First-principles data

crystal & symmetry & case & method & remark & energy relative to the I-4m2 order [meV/atom] \\
\hline
Ca1 Cu1 Ru1 Si2 & #22 & F222 order & vdW-DF2 & doubtful: it includes the strain energy of another functional's geometry & -36.05 \\
Au3AgIn3Sb2 & C222 & - & vdW-DF-cx & doubtful: it includes the strain energy of another functional's geometry & 3.461 \\
ordered In0.4Ga0.4Al0.2Sb & #5 & - & HSE06 & - & -1.467 \\
Ge2 Mn1 Ni1 Sr1 & #22 & F222 order & SOGGA & doubtful: it includes the strain energy of another functional's geometry & 33.65 \\
ordered In0.2Ga0.4Al0.4P & #44 & - & HSE06 & - & -1.384 \\
Cd1 Na1 Rb1 Te2 & #10 & - & HSE06 & doubtful: it includes the strain energy of another functional's geometry & -18.20 \\
ordered Mg0.2Cd0.4Hg0.4Se & #44 & - & PBEsol & doubtful: it relaxed to a cell whose proportions differ from the given one's by over 8% & 0.897 \\
C1 Cr1 Hf1 N1 & #43 & - & MACE-MPA-0 (machine-learned potential) & - & -9.240 \\
Ge2 Ir1 La1 Mg1 & #5 & - & optPBE-vdW & doubtful: it includes the strain energy of another functional's geometry & 21.54 \\